Rh(111) (clean), band of the scissor of CH2 bonded to C and two Rh (mixed with the antisymmetric deformation of CH3 bonded to C; one mode per cell) at the reacting site before the step Et* + H* → C2H6 (earlier: C2H6 dissociates at a bond to H), lateral cell size 1.0 nm²; rev-vdW-DF2 (remark: such values missed their lab check in r2SCAN+rVV10); harm. freq. 1397 cm-1
amorphous Ga2O3, random atom, defect-free; HSE06 ΔSCF on r²SCAN geometries (remark: not checked against measurements; a learned potential made the glass); average Ga 2p chemical shift from the mean gallium binding energy in the defect-free film (16 sites) 0.02 eV; Ga 2p core-level shift (CLS) from the mean Ga 2p BE of the defect-free film, minimum across 16 sites -0.30 eV; Ga 2p core-level shift (CLS) from the mean Ga 2p BE of the defect-free film, maximum across 16 sites 0.39 eV; site-to-site variation (1σ) in the Ga 2p core-level shift across 16 sites 0.20 eV; avg. ΔBE(Ga 2p) (8 sites bonded to 4 O, vs. mean Ga BE of the defect-free film) 0.16 eV; avg. ΔBE(Ga 2p) (7 sites bonded to 5 O, vs. mean Ga BE of the defect-free film) -0.11 eV
zinc-blende GaP [F-43m], O on P's site next to a vacancy of Ga, charge -1, spin 1/2, about C1 symmetry, nucleus: P with 3 Ga at 2.32 to 2.36 Å, 3.44 Å from the atom with the most spin; HSE06 hybrid DFT (remark: the isotropic part lacks core polarization); isotropic hfcc a(³¹P) 450 MHz; ³¹P anisotropic hyperfine coupling constant b (A∥ = a + 2b) 90.7 MHz
perovskite-type BaZrO3 with 1 W on the Zr sublattice and 1 vacancy on the Ba sublattice per 8 formula units, lowest-energy config. found, stress = 0, SG R3m, pseudocubic a ≤ b ≤ c; DFT-LDA (remark: not checked against measurements; includes local shifts around the defects); mean polar displacement Δ_Zr along a 0.039 Å; mean Zr polar displacement ⟨ub⟩ 0.039 Å; average polar displacement of Zr along c 0.039 Å; ionic polarization calculated from formal charges 10.0 μC/cm2
c-In2O3, complex formed by carbon on the oxygen site and hydrogen at an interstitial site, net magnetization 1 μB (q = 0), 0 μB (q = -1); HISS (remark: one charge is never the lowest (negative U)); offset ΔQ of the potential energy curve minima for charge states 0 and -1 3.30 amu^½ Å; largest single-atom relaxation between charge states 0 and -1 0.54 Å
amorphous InGaZnO4, reaction Ga-O + HBr → Ga-Br + H-O of one molecule with one Ga-O bond, at one 1.89 Å bond picked as typical, with the attacked Ga bonded to 5 O, and the leaving O to 2 Ga, 1 Zn and 1 In at angles of 97°, 99° and 136° to the bond; PBE0-D3(BJ) on r²SCAN+rVV10 geometries (remark: the same calculation in r2SCAN+rVV10 missed its lab check on reaction energies; a learned potential made the glass; other bonds change too; the search is unsure in glasses with a metal; the molecule falls apart with no barrier; the attacked bond doesn't fully break; includes a lasting rearrangement of the glass); energy of reaction from the separated gas molecule and glass, negative when energetically favored 0.77 eV
Au at the coincidence interface of Mo(110) with N-terminated TiN(111), one solute atom per 0.98 nm², matched at 14:13 surface cells, rotated by 0.8°, TiN strained by 0.2% and -2.7%; DFT (PBEsol) (remark: not checked against measurements; an idealized interface, with no sites tried inside the TiN); impurity segregation energy from substitutional solution in bulk molybdenum, energetically most favourable site (negative if bound) -0.84 eV
P substituting for Cu at the Σ5 (310)[001] symmetric tilt grain boundary in θ-CuAl2, 1.1 solute atoms/nm²; LAK + Landauer transport (remark: the same calculation in r2SCAN missed its lab check on pure metals' clean boundaries; may include another fault beside the boundary; may not be converged); excess specific resistance relative to the clean boundary 0.127 fΩ m²; areal resistance 0.651 fΩ m²; average probability of electron reflection 37.2 %; area-normalised Landauer conductance, G/A 0.5713 ×10¹⁵ S/m²
amorphous In-Ga oxide (In:Ga = 1:2), In atom (neighbours O at 2.09, 2.14, 2.14, 2.17 and 2.26 Å; nearest metal Ga at 3.07 Å; 6.3 Å from the defect) at an O vacancy holding one H (charge 0; as H on metal; the missing O was bonded to 2 In and 2 Ga; nearest metals Ga at 1.8 Å, In at 2.0 Å, In at 2.3 Å, Ga at 2.5 Å and Ga at 3.7 Å); HSE06 on r²SCAN geometries (remark: a learned potential made the glass; it may ionize in a larger cell; this form is never the stable one in HSE06); s-channel spin population in the atom's projector augmented-wave sphere 0.001 electrons; p-orbital spin population in the atom's PAW sphere 0.000 electrons; atomic d spin population ρd within the PAW radius 0.000 electrons
monoclinic ZrO2, complex formed by niobium on the zirconium site and fluorine at an interstitial site, charge -2, spin 1, about C1 symmetry, nucleus: Zr with 7 O at 2.03 to 2.30 Å, 3.39 Å from the atom with the most spin; HSE06 hybrid DFT (remark: hardly checked against measurements for such a metal; the isotropic part is numerically unsure by about 3 MHz; the isotropic part lacks core polarization); ⁹¹Zr Fermi contact term A_iso -3.69 MHz
RuF5 adsorbed on Ru/Si-terminated CsCl-type RuSi(110) precovered with 3.1 N(CH3)2 per nm², simulation cell of 0.97 nm² in the surface plane; rev-vdW-DF2 (remark: this method missed its lab check on clean surfaces; an adsorbed state may be short-lived); binding energy to the surface (negative if bound) -4.38 eV
Rh at the bcc Mo Σ5 (210)[001] symmetric tilt GB, solute concentration at the boundary of 1 atom/0.89 nm²; DFT (PBEsol) (remark: the same calculation in r2SCAN missed its lab check); impurity segregation energy from substitutional solution in bulk molybdenum, energetically most favourable site (negative if bound) -1.13 eV
cubic Y2O3, scandium on the yttrium site, Y site, CN = 6 (O), d_avg = 2.28 Å, M = 1 μB (q = +1), 0 μB (q = 0); HISS + one-dimensional multiphonon theory with HSE06 coupling (remark: the host also self-traps holes; from an extrapolated curve; such values missed their lab check badly, and real capture can be far faster); direct nonradiative multiphonon hole capture cross section at T = 300 K, initial charge state 0 7.8e-16 cm²
cleavage of the SiH2-Si back bond (the Si-Si bond) by aqueous F⁻ and NH4⁺ on an edge of a ten-atom Si cluster capped with H, representing a Si(100) face, 3 additional explicit water molecules, 1 M preassociated etchant, associative pathway; ωB97M-V/SMD//B3LYP-D4 (remark: this method missed its lab check); electronic energy of the reactant complex relative to the isolated reactants -28.7 kJ/mol; electronic energy of the first saddle point (Si–F bond formation) measured from the separated reactants -3.0 kJ/mol; Eel(INT1, adduct) − Eel(separated reactants) -7.0 kJ/mol; electronic energy of the second transition state (Si–Si bond breaking) with respect to the isolated reactants 28.4 kJ/mol; INT2 electronic energy relative to infinitely separated reactants (bond broken, new substituent on the central atom) 11.4 kJ/mol; TS3 ΔEel vs. isolated reactants (Si-O forming, H transfer) 46.4 kJ/mol
ScAl [Pm-3m], freestanding 0.24 nm (110) film, 1 monolayer, 300 K, transport along [001]; PBEsol on rescaled r²SCAN geometries (remark: not checked against measurements; the relaxation wasn't fully converged); G_ball/W (ΔEF = -0.2 eV) 4.96 G₀/nm; G_ball/W (ΔEF = -0.1 eV) 4.92 G₀/nm; G_ball/W (ΔEF = +0.1 eV) 3.92 G₀/nm; G_ball/W (ΔEF = +0.2 eV) 3.41 G₀/nm
In-Ga-Zn oxide (amorphous, 1:2:1 metal atomic ratio), In atom (bonded to 6 O; to 7 O without the defect; 2.34 Å from the defect) at an O vacancy holding one H (charge +1; as H on metal; the missing O was bonded to 1 In and 2 Ga; nearest metals Ga at 1.8 Å, In at 2.3 Å, Zn at 2.8 Å, Zn at 2.8 Å and Zn at 3.1 Å); LAK on r²SCAN geometries (remark: such values missed their lab check, which had only other elements; a learned potential made the glass; the sign means little, as η is near 1); nuclear quadrupole interaction constant C_Q(¹¹⁵In) -123 MHz